DFT results

| crystal | symmetry | case | theory | computed band gap [eV] |
|---|---|---|---|---|
| MgCdZnO3 | P3m1 | uniaxial strain ε = -0.75% along [1-100] | HSE06 hybrid DFT | 1.99 |